{"formula": "amorphous phase of In-Ga-Zn-O with 1:3:6 cation stoichiometry", "case": "Ga atom (with a share of the trapped electrons; neighbours O at 1.86, 1.90 and 1.98 Å; nearest metal Ga at 2.43 Å; 1.47 Å from the defect) at an O vacancy (charge 0; the missing O was bonded to 2 Ga and 1 Zn; nearest metals Ga at 1.5 Å, Ga at 1.6 Å, Zn at 2.4 Å, Ga at 3.3 Å and Zn at 3.5 Å)", "xc": "r2SCAN meta-GGA", "remark": "a learned potential made the glass", "sphere-projected s population difference for the same atom (defective minus defect-free)": 0.11}
{"formula": "the reaction AlH(CH3)I* → Al(CH3)I* + H* on Al/Cu-terminated η2-CuAl(001) (axes b < c < a)", "xc": "harmonic transition-state theory on RPBE//rev-vdW-DF2", "remark": "no saddle was found on the path", "log10(k_f/s⁻¹) at 200 °C": 8.3, "log10(k_f/s⁻¹) at 300 °C": 9.4, "log10(k_f/s⁻¹) at 400 °C": 10.1, "base-10 logarithm of the per-site reverse rate constant in s⁻¹ at 300 °C and unit coverages": 11.3, "common logarithm of the reaction probability per molecule striking the surface from the gas at 300 °C": 0.0}
{"formula": "surface reaction RhCl(CO)2(ads) + H(ads) → Rh(CO)2(ads) + HCl(ads) on Rh(211) bearing 11.2 preadsorbed H per nm²", "case": "1.07 nm² cell", "xc": "harmonic transition-state theory on rev-vdW-DF2", "remark": "this method missed its lab check on clean surfaces' barriers; the barrier may be too low, as DFT didn't follow the whole path; DFT didn't follow the whole path; may be too fast, as any rise to the separated fragments isn't counted", "log10 of the forward rate constant in site⁻¹ s⁻¹ at 200 °C and unit coverages": 0.1, "log10 of the forward rate constant in site⁻¹ s⁻¹ at 300 °C and unit coverages": 2.7, "log10 of the forward rate constant in site⁻¹ s⁻¹ at 400 °C and unit coverages": 4.5}
{"formula": "α-gallium nitride", "case": "Sb substituting for Ga, charge +1, 1 unpaired electron", "xc": "r2SCAN meta-GGA", "distance between Sb and its 3 nearest N neighbours [angstrom]": 2.09, "spring constant along the Sb–N axis for each of the 3 nearest N atoms [eV/Å²]": 10.7, "separation between antimony and its 4th closest neighboring nitrogen atom [angstrom]": 2.12, "Sb–N stretching force constant for the 4th nearest N atom [eV/Å²]": 7.7}
{"formula": "amorphous phase of In-Ga-Zn-O with 2:3:1 cation stoichiometry", "case": "O atom (bonded to 3 Ga at 1.92 to 1.95 Å), defect-free, quenched sample 6", "xc": "r2SCAN with semicore states", "remark": "such values missed their lab check; a learned potential made the glass", "nuclear quadrupole coupling constant C_Q of ¹⁷O [MHz]": 5.23}
{"formula": "wurtzite AlN", "sg": "P63mc", "case": "Ca on Al's site next to Ca on Al's site, charge 0, spin 1, about C1 symmetry, nucleus: Al with 4 N at 1.84 to 1.89 Å, 1.84 Å from the atom with the most spin, mean of 2 alike", "xc": "r2SCAN on HSE06 geometries", "remark": "the isotropic part lacks core polarization", "isotropic hyperfine parameter a for ²⁷Al [MHz]": -14.1, "²⁷Al dipolar hyperfine coupling b (A_∥ = a_iso + 2b) [MHz]": 0.37}
{"formula": "monoclinic gallium oxide", "case": "Ti substituting for Ga neighboring Li substituting for Ga, charge +1, spin 1, on the Ga site with 4 O at a mean 1.84 Å and the Ga site with 6 O at a mean 2.00 Å, about C1 symmetry, nucleus: Ga with 4 O at 1.82 to 1.89 Å, 4.73 Å from the atom with the most spin", "xc": "HSE06 hybrid DFT", "remark": "the isotropic part lacks core polarization", "smallest-magnitude principal value of the ⁶⁹Ga hyperfine tensor [MHz]": -37.7, "⁶⁹Ga principal hyperfine coupling constant (second largest in magnitude) [MHz]": -39.4, "⁶⁹Ga A-tensor eigenvalue of largest magnitude [MHz]": -40.3}
{"formula": "amorphous phase of In-Ga-Zn-O with 3:2:1 cation stoichiometry", "case": "In atom (bonded to 5 O; 2.83 Å from the defect) at interstitial H (charge -1; as H on metal; nearest metals Zn at 1.6 Å, In at 1.9 Å, In at 2.8 Å, Ga at 3.1 Å and In at 3.4 Å)", "xc": "HSE06 on r2SCAN geometries", "remark": "such values missed their lab check, which had only other elements; a learned potential made the glass; usually not the lowest form at this charge; includes a lasting rearrangement of the glass", "¹¹⁵In quadrupolar coupling constant C_Q [MHz]": 265}
{"formula": "Co(CO)3(NO)* dissociation to Co(CO)2(NO)* and CO* on Co–Si-terminated CoSi(100) with an adlayer of 20.5 Co atoms nm⁻²", "case": "1.17 nm² cell", "xc": "harmonic transition-state theory on RPBE//rev-vdW-DF2", "remark": "an adsorbed state may be short-lived; it may split as it lands; may be too fast, as any rise to the separated fragments isn't counted", "log10(k_f/s⁻¹) at 200 °C": 12.9, "log10(k_f/s⁻¹) at 300 °C": 13.0, "log10(k_f/s⁻¹) at 400 °C": 13.0}
{"formula": "isolated Fe adatom at the B-type step (triangular microfacet) on Cu(111)", "xc": "transition-state theory on PBEsol with r2SCAN+rVV10's prefactor", "remark": "the same calculation in r2SCAN+rVV10 missed its lab check on barriers", "jump rate per path over the step edge to the lower terrace at 25 °C [s⁻¹]": 1.8, "jump rate per path over the step edge to the lower terrace at 100 °C [s⁻¹]": 510, "jump rate per path over the step edge to the lower terrace at 250 °C [s⁻¹]": 310000, "jump rate per path over the step edge to the lower terrace at 400 °C [s⁻¹]": 1.1e+07}
{"formula": "Pmc2₁ MgZnO2 with an Cl-for-O substitution level of 1.56% (6.6×10²⁰ cm⁻³)", "case": "ordered alloy, periodic array of neutral dopants, site beside 2 Mg and 2 Zn, at the undoped r2SCAN lattice, site symmetry m, no spin-orbit coupling", "xc": "TASK on r2SCAN geometries", "remark": "the same calculation in HSE06 missed its lab check; another form is close in energy, and other methods may prefer it", "calculated E_g(doped) − E_g(undoped), taken between host-like band edges [eV]": -0.027}
{"formula": "reaction NiCp(NO)* → Ni(cyclo[CCHCHCHCH])(NO)* + H* on Al-terminated NiAl(100)", "xc": "RPBE//rev-vdW-DF2", "remark": "it probably has a faster way to split", "E_TS relative to the gas-phase reactant [eV]": -0.94}
{"formula": "(Zn, Nb) co-doped BaZrO3 perovskite (1 Zn and 2 Nb on Zr sites per 8 f.u.)", "case": "lowest arrangement found, stress-free, space group P4/m, pseudocubic axes a ≤ b ≤ c, single domain at 0 K and fixed strain", "xc": "DFT (PBEsol)", "remark": "not checked against measurements", "effective k value along c over ±1 MV/cm": 77.7, "induced dipole moment per unit volume along c in a 1 MV/cm field [μC/cm²]": 6.79, "energy storage density at 1 MV/cm along c [J/cm³]": 3.21}
{"formula": "SiH3SiHSiH3 adsorbate on Si-terminated NbSi2(10-12) bearing 16.3 F atoms nm⁻²", "case": "1.53 nm² cell", "xc": "rev-vdW-DF2", "remark": "the surface itself rearranges; the layer rearranges into a lower form than its reference; the layer has a lower arrangement that the search missed; may include a further rebuilding of the surface", "q_Bader(ads) [e]": 0.39, "Δφ on adsorption [eV]": -0.37, "largest harmonic frequency of the adsorbed species [1/cm]": 2202}
{"formula": "pristine Mo(110) slab", "case": "band of the C-C stretch of CH bonded to two C and Mo (mixed with the C-C stretch of CH bonded to two C and two Mo; bend of CH bonded to two C and two Mo; one mode per cell) at the reacting site after the step RuCp2 → Ru(C5H5)* + C5H5*, 1.1 nm² cell", "xc": "r2SCAN+rVV10", "remark": "not checked against measurements; the product may have lower forms", "I_IR per cell (E ⊥ surface) [km/mol]": 2.5}
{"formula": "pristine cobalt (0001) substrate", "case": "surface Co atom (bonded to H and 9 Co; level with the adsorbate-free surface's top heavy atom; one of 2 alike) beside the adsorbed product of the step OMe* → H2C=O* + H* (earlier: OMe is adsorbed alone), coverage 1.19 per nm²", "xc": "RPBE ΔSCF on r2SCAN+rVV10 geometries", "remark": "its calibration, in a metal, may not carry over; the product may have lower forms; about the mean of a spin-split line", "Co 2p3/2 BE (vs. E_F, one-point calibration to experiment) [eV]": 778.12}